r²SCAN-D4/SMD//B3LYP-D4 with no outer waters gives the conversion of [WO4]²⁻ and H4SiO4 to [WO3(H2SiO4)]²⁻ and H2O in the aqueous phase (ligand, in any protonation state: silicate) (remark: not checked against measurements, and ωB97M-V/SMD's mean absolute error on binding constants is 8.1 log units) a log10 equilibrium constant (25 °C) of -3.5.
ωB97M-V/C-PCM//B3LYP-D4 with no outer waters predicts that the complexation reaction [MoO4]²⁻ + C4H6O6 = [MoO2(C4H3O6)(OH)(H2O)]²⁻ in water (ligand, in any protonation state: L-tartrate) (remark: not checked against measurements, and ωB97M-V/SMD's mean absolute error on binding constants is 8.1 log units) has a log10 equilibrium constant (25 °C) of 15.3.
r²SCAN-D4/SMD//B3LYP-D4 with no outer waters predicts that the aqueous speciation reaction [Zr(OH)4(H2O)2] + HNO2 = [Zr(NO2)(OH)3(H2O)2] + H2O (ligand, in any protonation state: nitrite) (remark: not checked against measurements, and ωB97M-V/SMD's mean absolute error on binding constants is 8.1 log units) has a log10 equilibrium constant (25 °C) of 4.5.
ωB97M-V/SMD//B3LYP-D4 with 12 explicit outer waters plus a DLPNO-CCSD(T) correction found without them gives the complexation equilibrium [Ti(OH)4(H2O)2] + H⁺ + Cl⁻ ⇌ [TiCl(OH)3(H2O)2] + H2O in aqueous medium (remark: not checked against measurements, and ωB97M-V/SMD's mean absolute error on binding constants is 1.8 log units) a log10 equilibrium constant (25 °C) of 4.4.
PBE0-D3(BJ)/SMD//B3LYP-D4 with 12 explicit outer waters gives the complexation equilibrium [WO2Cl(OH)(H2O)2] + H⁺ + Cl⁻ ⇌ [WO2Cl2(H2O)2] + H2O in aqueous medium (remark: not checked against measurements, and ωB97M-V/SMD's mean absolute error on binding constants is 1.8 log units) a log10 equilibrium constant (25 °C) of -8.2.
r²SCAN-D4/SMD//B3LYP-D4 with 12 explicit outer waters predicts that the solution-phase step [HfF(OH)(H2O)5]²⁺ + HF → [HfF2(H2O)6]²⁺ (solvent: water) (remark: not checked against measurements, and ωB97M-V/SMD's mean absolute error on binding constants is 1.8 log units) has a log10 equilibrium constant (25 °C) of 2.5.
ωB97M-V/C-PCM//B3LYP-D4 with no outer waters and a literature proton hydration energy gives the complexation equilibrium [AsCl(OH)2] + H⁺ + Cl⁻ ⇌ [AsCl2(OH)] + H2O in aqueous medium (remark: not checked against measurements, and ωB97M-V/SMD's mean absolute error on binding constants is 8.1 log units) a log10 equilibrium constant (25 °C) of -3.4.
PBE0-D3(BJ)/SMD//B3LYP-D4 with 12 explicit outer waters gives the aqueous equilibrium [TaO(OH)3(H2O)2] + HNO2 ⇌ [Ta(NO2)(OH)4(H2O)] + H2O (ligand, in any protonation state: nitrite) (remark: not checked against measurements, and ωB97M-V/SMD's mean absolute error on binding constants is 1.8 log units) a log10 equilibrium constant (25 °C) of 3.1.
PBE0-D3(BJ)/SMD//B3LYP-D4 with 12 explicit outer waters gives the complexation of aqueous TaO(OH)3(H2O)2 by C5H8O2 to form Ta(C5H7O2)(OH)4 plus 2 H2O (ligand, in any protonation state: acetylacetonate) (remark: not checked against measurements, and ωB97M-V/SMD's mean absolute error on binding constants is 1.8 log units) a log10 equilibrium constant (25 °C) of 6.9.
ωB97M-V/SMD//B3LYP-D4 with no outer waters predicts that the aqueous equilibrium [NbOF(OH)3(H2O)]⁻ + HF ⇌ [NbOF2(OH)2(H2O)]⁻ + H2O (remark: not checked against measurements, and ωB97M-V/SMD's mean absolute error on binding constants is 8.1 log units) has a log10 equilibrium constant (25 °C) of 10.1 and a Δ_rG° at 25 °C of -57.7 kJ/mol.
ωB97M-V/C-PCM//B3LYP-D4 with no outer waters gives the aqueous equilibrium [TeOF5]⁻ + HF ⇌ [TeF6(OH)]⁻ (remark: not checked against measurements, and ωB97M-V/SMD's mean absolute error on binding constants is 8.1 log units) a log10 equilibrium constant (25 °C) of -10.8.
r²SCAN-D4/SMD//B3LYP-D4 with 12 explicit outer waters predicts that the conversion of [WO2F2(OH)2]²⁻ and HF to [WO2F3(OH)]²⁻ and H2O in the aqueous phase (remark: not checked against measurements, and ωB97M-V/SMD's mean absolute error on binding constants is 1.8 log units; a structure keeps a stray imaginary mode) has a log10 equilibrium constant (25 °C) of 1.8.
PBE0-D3(BJ)/SMD//B3LYP-D4 with no outer waters gives the conversion of [TiO(OH)4]²⁻ and H3PO4 to [Ti(PO4)(OH)3(H2O)]²⁻ and H2O in the aqueous phase (ligand, in any protonation state: phosphate) (remark: not checked against measurements, and ωB97M-V/SMD's mean absolute error on binding constants is 8.1 log units) a log10 equilibrium constant (25 °C) of 22.4.
r²SCAN-D4/SMD//B3LYP-D4 with 12 explicit outer waters predicts that the complexation reaction [MoO4]²⁻ + C2H4O2 = [MoO3(C2H3O2)(OH)]²⁻ in water (ligand, in any protonation state: acetate) (remark: not checked against measurements, and ωB97M-V/SMD's mean absolute error on binding constants is 1.8 log units; a species often fell apart among outer waters) has a log10 equilibrium constant (25 °C) of -3.1.
PBE0-D3(BJ)/SMD//B3LYP-D4 with 12 explicit outer waters gives the reaction [TiO(H2O)5]²⁺ + NH3 ⇌ [TiO(NH3)(H2O)4]²⁺ + H2O in aqueous solution (remark: not checked against measurements, and ωB97M-V/SMD's mean absolute error on binding constants is 1.8 log units) a log10 equilibrium constant (25 °C) of 6.8.
r²SCAN-D4/SMD//B3LYP-D4 with 12 explicit outer waters predicts that the conversion of [MoO4]²⁻ and C2H4O3 to [MoO3(C2H2O3)]²⁻ and H2O in the aqueous phase (ligand, in any protonation state: glycolate) (remark: not checked against measurements, and ωB97M-V/SMD's mean absolute error on binding constants is 1.8 log units) has a log10 equilibrium constant (25 °C) of 2.0.